First-principles data

r2SCAN+rVV10 run on orthorhombic La2 N1 Te1 (Cccm, No. 66) finished: magnitude of the N quadrupole coupling constant = 0.523 MHz, N NQR frequency ν_NQR (highest line) = 0.462 MHz, main component V_zz of the EFG tensor at Te = 3.77 ×10²¹ V/m², asymmetry parameter of the electric field gradient at Te = 0.54
r2SCAN meta-GGA run on monoclinic Ac2 Bi1 H3 (C2/m, No. 12) finished: hole eff. mass (8° from a) = 0.57 m_e, m_h* (∥ b) = 0.82 m_e, hole mass 8° off the ab-plane normal = 0.98 m_e
r2SCAN+U run on tetragonal Ba2 O6 W1 Y1 (P42/m, No. 84) finished: computed band gap = 0.93 eV
r2SCAN meta-GGA run on Y2MgGe2 (P4/mbm) (remark: metallic, and in good metals electrons carry most of the heat) finished: electronic thermal conductivity κ_e at 300 K estimated using the Wiedemann-Franz law = 22 W/m-K, K/G = 1.27, P-wave velocity V_P = 5.56 km/s, transverse sound velocity = 3.45 km/s, mean sound velocity v_m = 3.80 km/s, T_Debye = 402 K, κ_L,min = 0.87 W/m-K
r2SCAN meta-GGA run on tetragonal Co1 Pt2 Ti1 (I4/mmm, No. 139) finished: average Bader charge of Ti = 1.61 e, average Bader charge of Co = 0.28 e, average Bader charge of Pt = -0.94 e
r2SCAN meta-GGA run on tetragonal B4 Ir4 Tb1 (P42/n, No. 86) (remark: metallic, and in good metals electrons carry most of the heat) finished: K/G = 3.94, P-wave velocity V_P = 4.88 km/s, transverse sound velocity = 2.13 km/s, mean sound velocity v_m = 2.40 km/s, T_Debye = 306 K, κ_L,min = 0.93 W/m-K
HSE06 hybrid DFT run on tetragonal Al1 Fe1 Mn1 S4 (P4122, No. 91) finished: computed band gap = 1.13 eV
r2SCAN meta-GGA run on ScCoNiGa (F-43m) finished: unscreened Drude plasma energy = 3.99 eV, lowest plasmon energy = 15.26 eV, percentage of solar radiation absorbed by an opaque slab = 46 %, fraction of daylight transmitted by a 10-nm-thick film = 25 %, average interband ε₂ between 800 and 2500 nm = 27
r2SCAN meta-GGA run on cubic Ga1 Mg1 Pd1 Y1 (F-43m, No. 216) finished: ε″ (interband, 0.5 eV) = 45, ε″ (interband, 0.75 eV) = 41, ε″ (interband, 1 eV) = 28, ε″ (interband, 1.25 eV) = 21, ε″ (interband, 1.5 eV) = 13, ε″ (interband, 2 eV) = 6.9
r2SCAN meta-GGA run on HfV6Sn4 (R-3m) finished: main component V_zz of the EFG tensor at Hf = -13.0 ×10²¹ V/m², asymmetry parameter of the electric field gradient at Hf = 0.01, magnitude of the Hf quadrupole coupling constant = 1060 MHz, Hf NQR frequency ν_NQR (highest line) = 227 MHz, main component V_zz of the EFG tensor at V = -5.52 ×10²¹ V/m², asymmetry parameter of the electric field gradient at V = 0.28
r2SCAN meta-GGA run on tetragonal La1 N2 S1 Ta1 (P4mm, No. 99) finished: m_e* = 0.49 m_e
r2SCAN meta-GGA run on tetragonal In4 Ti1 Zr5 (P4/mmm, No. 123) (remark: metallic, and in good metals electrons carry most of the heat) finished: K/G = 2.29, P-wave velocity V_P = 4.63 km/s, transverse sound velocity = 2.43 km/s, mean sound velocity v_m = 2.72 km/s, T_Debye = 290 K, κ_L,min = 0.68 W/m-K
r2SCAN meta-GGA run on monoclinic AcCH (C2/m, No. 12) finished: distance between nearest carbon atoms = 1.30 Å, distance between the nearest actinium and hydrogen atoms = 2.55 Å
r2SCAN meta-GGA run on tetragonal Al1 Ge1 Mg2 Rh4 (P4/mmm, No. 123) finished: real permittivity ε′ at 633 nm = 0.06, Im(ε) at 633 nm = 19
r2SCAN meta-GGA run on CoNiRh4Ga2 (P4/mmm) finished: magnetic moment = 0.62 Bohr magnetons per atom
r2SCAN meta-GGA run on monoclinic Al2 Cu4 La3 (C2/m, No. 12) finished: L* = 82, color coordinate a* = 0.00, b* coordinate in CIELAB colour space = 8, CIE 1976 a,b chroma = 8